Fe4N (Pm-3m), O incorporated on the N sublattice, doped with 25% oxygen / PBE / density of states within about 0.4 eV of the Fermi level: 0.877 states/eV per atom / spin polarisation near the Fermi level: -71.30 % / net spin moment of the cell: 41.27 μB / largest spin moment on one atom: 3.019 μB
Sn4S5Se3 (R3m) / r2SCAN / elastic constant C44: 23.36 GPa / Poisson's ratio (Hill average): 0.234 / longitudinal speed of sound in a polycrystal: 4.031 km/s / transverse speed of sound in a polycrystal: 2.375 km/s / elastic Debye temperature: 267.9 K